DFT results

Calculations on H_i near the SiO₂/GaN interfaces (polar faces of GaN) (4.8 Å into GaN from interface 2, N face (000-1) of GaN against SiO₂, bonded to 1 N at charge +1 and to 3 Ga at charge -1) with hybrid DFT (HSE06) (remark: one site in one model; one charge is only metastable; this method missed its lab check; includes rebonding) yield a vertical charge transition level above the GaN VBM (charge 0 → +1) of 0.05 eV, a Franck-Condon relaxation energy in charge state +1 after the vertical transition from 0 of 3.63 eV and a configuration coordinate displacement ΔQ for the +1/0 transition of 8.3 amu^½ Å. With hybrid DFT (HSE06), we obtain for an Al vacancy near the interface of pseudomorphic Al₀.₅Ga₀.₅N on GaN(0001) (3.5 Å deep in Al₀.₅Ga₀.₅N, from interface 2 (N-polar (000-1) GaN against Al₀.₅Ga₀.₅N), 4-fold N coordinated) (remark: one site in one model; a metastable level; a broken-symmetry spin state; this method missed its lab check) a vertical charge transition level above the GaN VBM (charge +1 → 0) of 0.94 eV, a Franck-Condon relaxation energy in charge state 0 after the vertical transition from +1 of 0.38 eV, a vertical charge transition level above the GaN VBM (charge 0 → +1) of 0.19 eV, a Franck-Condon relaxation energy in charge state +1 after the vertical transition from 0 of 0.37 eV and a configuration coordinate displacement ΔQ for the +1/0 transition of 1.4 amu^½ Å.